First-principles data

RbNa2H3 [Immm, no. 71] was studied in HSE, where its a equals 3.884 Å, its lattice constant b equals 4.766 Å, its cell length c equals 12.00 Å, its density equals 2.010 g/cc, its average nearest-neighbour interatomic distance equals 2.422 Å and its min. internuclear distance equals 2.268 Å.